Calculated properties

Compound & Space group & Functional & Remark & Energy of mixing from SrPd2P4 and SrPd2As4 in the I4/mmm structure [meV/atom] \\
\hline
SrPd2As3P & #44 & DFT-PBEsol & doubtful: the cell and its end members may not have kept one structure & 14.53 \\